Compound & Space group & Case & Functional & Remark & Result \\
\hline
ZrC & Fm-3m & Ni on C's site & optB86b-vdW on r2SCAN geometries & not checked against measurements & heat of solution of nickel (references: bulk Ni, diamond-phase carbon) 2.94 eV \\
amorphous Ga-Zn-O with Ga:Zn = 5:1 & - & O atom (bonded to 3 Ga at 1.83 to 1.94 Å), pristine, quenched model 8 & LAK on r2SCAN geometries & such values missed their lab check; a learned potential made the glass; the sign means little, as η is near 1 & ¹⁷O NMR quadrupolar coupling parameter C_Q -4.96 MHz \\
formation of CH$_3$O* and H* from CH$_3$OH* on the Rh(111) slab with Cp preadsorbed at a surface density of 1.9 nm⁻² & - & surface cell area 1.57 nm² & rev-vdW-DF2 & this method missed its lab check on clean surfaces' barriers & intrinsic activation energy of the surface step, from the adsorbed reactant 0.66 eV; reverse barrier height, E$_b$,rev, from products at infinite separation on the surface 0.78 eV \\
Al vacancy near the heterointerface of Al$_{0.5}$Ga$_{0.5}$N grown pseudomorphically on GaN(0001) & - & interface 2: N-polar GaN(000$\bar{1}$) in contact with Al$_{0.5}$Ga$_{0.5}$N, site 3.5 Å into Al$_{0.5}$Ga$_{0.5}$N with 4 N neighbours & HISS & one site in one model; the defect moves or rebonds away from this site; not converged with the cell's size; the same calculation in HSE06 missed its lab check & energy of the +4/+3 transition level relative to the valence-band edge of GaN 0.31 eV; energy of the +3/0 transition level relative to the valence-band edge of GaN 0.94 eV \\
vertically stacked bilayer of PtSSe over PtS$_2$ (PtSSe ordered S-Pt-Se from below) in AbC CbA stacking & - & atomic planes listed from the bottom, A/B/C for anions, layers strained to share one in-plane unit cell & optB86b-vdW & not checked against measurements; sensitive to the choice of valence shells & energy difference relative to the AbC AcB stacking configuration 118.26 meV per unit cell; vdW gap d$_{vdW}$ (atomic plane to atomic plane) 3.634 Å \\
heavily zinc-doped AlAs (F-43m, 1.4×10²¹ dopant atoms/cm³ on 6.25% of the aluminum sites) & - & without spin-orbit coupling, periodic arrangement of neutral dopant atoms, undoped bulk r2SCAN cell dimensions & LAK on r2SCAN geometries & not checked against measurements & Fermi level position below the valence band maximum of the undoped host at the same hole concentration with a jellium background 0.230 eV \\
O diffusion along the Σ17 (410)[001] symmetric tilt grain boundary in fcc Cu & - & - & PBEsol & the same calculation in r2SCAN missed its lab check & activation energy Q for diffusion parallel to [001], incl. any defect formation 0.38 eV; activation energy Q for diffusion parallel to [1$\bar{4}$0], incl. any defect formation 1.31 eV; activation energy difference relative to bulk diffusion, along the easiest direction -0.19 eV; activation energy of the triple product sδD_gb minus that of bulk diffusion (easiest direction) -1.47 eV \\
amorphous In-Ga-O with In:Ga = 1:2 & - & O atom (neighbours Ga at 1.82 Å (which has 4 O), In at 2.13 Å (5 O), In at 2.15 Å (6 O)), pristine structure from quench run 2, 1 eV line broadening, absolute energy scale set by the measured peak of ZnO & r2SCAN with a full core hole & such values missed their lab check; a learned potential made the glass & O K-edge absorption threshold (taken at a cross-section of 0.25 Mb) 532.00 eV; intensity-weighted mean energy of the O K-edge absorption (528–548 eV) 538.60 eV; position of the 1st of 3 absorption peaks at the O K edge 533.3 eV; O K-edge XAS peak position (peak 2 of 3) 539.9 eV; energy of the 3rd of 3 peaks in the O K-edge XAS spectrum 543.5 eV \\
amorphous In-Ga-O with In:Ga = 1:1 & - & hydroxyl's H at interstitial H (charge -1; with two electrons trapped on metals) & HSE06 on r2SCAN geometries & such values missed their lab check, which had only other elements; a learned potential made the glass; some sites may ionize in a larger cell; some sites aren't minima in HSE06; most sites include a lasting rearrangement of the glass; most sites are probably less stable than at charge +1 & size of the quadrupole coupling C_Q of ²H, mean over the 7 sites where its O is bonded to 3 In 0.239 MHz; ²H nuclear quadrupole coupling constant C_Q for H on O coordinated to 1 In and 1 Ga (mean absolute value, 7 sites) 0.236 MHz \\
stibnite Sb2S3 & Pnma & In on Sb's site, on the 4c site with 5 S neighbours at a mean 2.70 Å, with the pure elements as reservoirs & rev-vdW-DF2 with HSE06 band edges & not checked against measurements & defect formation energy E^f for a mid-gap Fermi level -0.22 eV; most stable charge state with the Fermi level at midgap 0.00 e \\
amorphous indium gallium zinc oxide with an atomic ratio of In:Ga:Zn = 2:3:1 & - & O atom (of those within 4 Å) whose 1s level changes most at interstitial H (charge -1) & LAK ΔSCF on r2SCAN geometries & not checked against measurements; a learned potential made the glass; some sites aren't minima in HSE06; some sites include a lasting rearrangement of the glass; most sites probably have a lower form & site-to-site variation (1σ) in the O 1s core-level shift across 32 sites 0.42 eV \\
amorphous In-Zn-O with In:Zn = 1:2 & - & Zn atom (bonded to 4 O; 3.68 Å from the defect) at an O vacancy with one H 2.9 Å away (charge -1; as H on metal; the missing O was bonded to 1 In and 3 Zn; the metals nearest to the vacant site are Zn at 1.5 Å, Zn at 1.6 Å, Zn at 1.9 Å, In at 2.7 Å and In at 2.9 Å) & LAK on r2SCAN geometries & such values missed their lab check; a learned potential made the glass; metals trap two of the electrons, and in HSE06 such forms are almost never as stable as charge +1; the sign means little, as η is near 1 & C_Q (e²qQ/h) of ⁶⁷Zn -17.3 MHz \\
clean strained Si(001)-(2×1), ε$_∥$ = +1.5% & - & reaction SiH3CH3(g) → SiH2CH3* + H* (dissociative adsorption) at the two atoms of one dimer (bare Si and bare Si), 2.44 nm² surface cell & rev-vdW-DF2//r2SCAN+rVV10 & r2SCAN+rVV10 missed its lab check on barriers & activation energy from the adsorbed state 0.36 eV; overall reaction barrier, maximum energy rise from any state to a subsequent state 0.36 eV \\
orthorhombic HfO$_2$ (Pbcn, nonpolar) with cation substitution levels of 3.12% La and 3.12% Y and a compensating O-site vacancy fraction of 1.56% & - & cell and ions relaxed to zero stress, single Hf$_{30}$LaYO$_{63}$ SQS cell & r2SCAN & not checked against measurements & shortest edge length of the pseudo-cubic unit cell 4.944 Å; b$_{pc}$ (a$_{pc}$ ≤ b$_{pc}$ ≤ c$_{pc}$) 5.240 Å; largest of the three pseudocubic cell lengths 5.721 Å \\
Al,H-codoped t-Hf$_{0.5}$Zr$_{0.5}$O$_2$ (P42/nmc) with 3.12% Al on the cation sublattice and 1.56% H on the anion sublattice & - & cell and ions relaxed to zero stress, single Zr$_{16}$Hf$_{15}$AlO$_{63}$H SQS cell & HSE06 & not checked against measurements; the tetragonal cell is distorted, and is tetragonal only on average & calculated band gap (counting any defect levels) 5.79 eV \\
cubic ordered Mg$_{0.25}$Zn$_{0.75}$Se & P$\bar{4}$3m & interstitial ruthenium (Ru$_\text{i}$), ordered alloy & DD-RSH-CAM & a lower state may be missing; this method missed its lab check & max. stable charge state q 2 e; lower end of the stable charge-state range 0.00 e \\
aminated monoclinic HfO$_2$(001) (bridging NH$_2$: 3.8 nm⁻², bridging OH: 3.8 nm⁻²) & - & surface O atom (bonded to Hf, and to Mo of the adsorbate; 0.7 Å above the adsorbate-free surface's top heavy atom) beside reacted MoF6 (split into F5Mo (on O) and F (on Hf)), adsorption density 0.95 nm⁻² & r2SCAN on r2SCAN+rVV10 geometries & the surface is metastable, as it has a lower form; other products may be lower; less sure, as electrons probably drifted into a level that the hole pulls down & QTAIM charge of O in the presence of the core hole, including the hole's charge -0.64 e \\
aqueous conversion of [Ce(C9H6NO)(H2O)6]²⁺ (square antiprismatic, doublet, ligand bound by 1 phenolic O and 1 ring N) to [Ce(C9H6NO)(H2O)7]²⁺ (dodecahedral, doublet, ligand bound by 1 phenolic O) & - & balanced by liquid water; ligand, in any protonation state: 8-hydroxyquinolinate & r2SCAN-D4/SMD//B3LYP-D4 with no outer waters & not checked against measurements; Ce's f orbital was held fixed, which can move it by several kJ/mol & change in standard Gibbs free energy at 25 °C 14.2 kJ mol⁻¹ \\
gaseous CrF5 & - & name: chromium pentafluoride & ωB97M-V//ωB97X-D3(BJ) & not checked against measurements; unsure, as CCSD(T) disagrees & ionization energy without geometry relaxation 13.25 eV \\
MFM capacitor at 0 V (ferroelectric: tetragonal P4mm PbZr$_{0.5}$Ti$_{0.5}$O$_3$ (001), both electrodes: Pd (001)) & - & 16 cation planes thick, ending in (Zr,Ti)O2 below and PbO above, ordered alloy, fcc Pd strained to fit the film, single domain, polarized away from the top interface & r2SCAN+rVV10 & not checked against measurements; an interface reacted & P$_z$(film center)/P$_z$(bulk) 89 % \\
the reaction CH3CH2OH* → CH3CH2O* + H* on Ru(0001) precovered with 5.9 CH3 per nm² & - & 1.02 nm² cell & harmonic transition-state theory on RPBE//rev-vdW-DF2 & any barrier to entering the layer is left out & log₁₀ of the reaction probability per gas-surface collision at 300 °C, without blocking by the layer -12.5 \\
amorphous Ga-Zn oxide (Ga:Zn = 1:2) & - & H atom (neighbours Ga at 1.63 Å (which has 4 O), Zn at 1.77 Å (3 O); nearest O at 2.75 and 2.84 Å; H at 2.15 Å) at an O vacancy holding two H (charge 0; as two H on metals; the missing O was bonded to 2 Ga and 1 Zn; nearest metals Zn at 1.7 Å, Ga at 2.3 Å, Ga at 2.3 Å, Zn at 3.4 Å and Ga at 3.4 Å) & r2SCAN & such values missed their lab check, which had only other elements; a learned potential made the glass & quadrupolar coupling C_Q(²H) 0.084 MHz; quadrupolar asymmetry 0.14 \\
pristine (0001) facet of β-phase Si$_3$N$_4$ & - & Cl atom (bonded to Si of the surface; one of 2 alike) of reacted Si2Cl6 (split into Cl4Si2 (on N and Si) and 2 × Cl (on Si)), adsorption density 0.67 nm⁻² & r2SCAN ΔSCF on r2SCAN+rVV10 geometries & its lab check passed, but had no case like this; the surface is metastable, as it has a lower form; other products may be lower & BE(Cl 2p3/2) relative to E$_{vac}$ of the surface prior to adsorption (single-line experimental calibration) 204.83 eV \\
amorphous In-Ga-O with In:Ga = 3:1 & - & 12 O atoms (those within 4 Å of the defect) at an O vacancy holding one H (charge -1; as H on metal; the missing O was bonded to 2 In and 2 Ga; nearest metals Ga at 1.8 Å, In at 2.3 Å, In at 2.6 Å, Ga at 3.4 Å and Ga at 3.5 Å) & r2SCAN & not checked against measurements; a learned potential made the glass; the structure isn't a minimum in HSE06; it may ionize in a larger cell; metals trap two of the electrons, and in HSE06 such forms are almost never as stable as charge +1; includes a lasting rearrangement of the glass; without the cell's charged background, about 0.2 eV higher per unit of positive charge & mean O 1s ΔBE (initial state, same atoms, defective minus defect-free) 0.02 eV \\
free-standing (110) slab of monoclinic (P21/c) Hf$_{0.5}$Zr$_{0.5}$O$_2$ with 8 cation layers & - & alternate-plane Hf/Zr ordering, N-for-O substitution at 1 × (2 for 3) per 38 Å² of each face & one-shot HSE06 on r2SCAN+rVV10 orbitals and geometries & this method missed its lab check; the k-mesh can miss a band edge & ionisation energy from the bulk band edge (face with the higher vacuum level) 6.86 eV; ionization energy from the bulk VBM at the surface with the lower vacuum level 6.55 eV \\
α-cristobalite SiO2(101) with 4.9 single silanols per nm² & - & band of the Hf-Cl stretch of Cl bonded to Hf (mixed with the torsion of OH bonded to Si; one mode per cell) at the reacting site after the step O-HfCl3* + O → O-HfOCl2* + Cl (earlier: HfCl4 binds at O-H and loses Cl as HCl), 1.6 nm² cell & r2SCAN+rVV10 & the product may have lower forms & ⟨d⟩ of the stretching bonds 2.339 Å; interatomic force constant along the bond axis, from the Cartesian Hessian 13.1 eV/Å² \\
rutile TiO2 & P42/mnm & W on Ti's site, net spin 1 μB at charge +1 and 2 μB at charge 0 & HISS & depends on the cell's size & ΔQ (+1/0) 1.51 amu^½ Å; largest single-atom relaxation between charge states +1 and 0 0.12 Å \\
precursor complex for the gas-phase BBr$_3$ + GeH$_2$ → BBr$_2$GeH$_2$Br insertion & - & 2S+1 = 1 & r2SCAN-D4//ωB97X-D3(BJ) & not checked against measurements & relative enthalpy ΔH at 298 K (isolated reactants taken as zero) -104.8 kJ mol⁻¹ \\
dissociation of Mo(N(CH$_3$)$_2$)4* into Mo(CH$_3$NCH$_2$)(N(CH$_3$)$_2$)3* and H* on Mo(110) with 14.3 preadsorbed Zn atoms per nm² & - & surface cell area 1.75 nm² & RPBE//rev-vdW-DF2 & the barrier may be too high, as the path starts above the reactants' lowest state & intrinsic activation energy of the surface step, from the adsorbed reactant 3.18 eV; TS energy vs. gas-phase reactant 3.06 eV \\
hexagonal NbN & P$\bar{6}$m2 & vacancy-mediated migration of rhenium, at a Nb lattice site with a paired Nb vacancy, rich limits bounded by the pure elements or by spontaneously forming vacancies, no competing compounds included & RPBE on r2SCAN geometries & the same calculation in r2SCAN missed its lab check; diffusion in real samples may be far faster & activation energy of diffusion with equilibrium vacancies, Nb-rich 5.94 eV; activation energy of diffusion with equilibrium vacancies, N-rich 4.03 eV \\
a regular Zr-O bond near the interface of orthorhombic Hf0.5Zr0.5O2(100) on amorphous SiO2 & - & 0.6 Å into the orthorhombic Hf0.5Zr0.5O2 from interface 1, total charge 0, reaction: Zr-O + H2O → Zr-OH + H-O & r2SCAN + harmonic transition-state theory & one path at one site in one model; a route with other bond changes is lower; only H's modes are counted, with one too many at the saddle; no tunnelling; not checked against measurements & H/D KIE for the forward step at 125 °C 2.6; H/D KIE for the forward step at 400 °C 1.7; ratio of reverse rate constants for H and D, k$_r$(H)/k$_r$(D), at 125 °C 2.3; ratio of reverse rate constants for H and D, k$_r$(H)/k$_r$(D), at 400 °C 1.6 \\
amorphous In-Ga oxide (In:Ga = 2:1) & - & In atom (bonded to 5 O at 2.04 to 2.28 Å), defect-free, quenched sample 8 & r2SCAN with semicore states & such values missed their lab check, which had only other elements; a learned potential made the glass & indium-115 quadrupolar coupling C_Q -209 MHz \\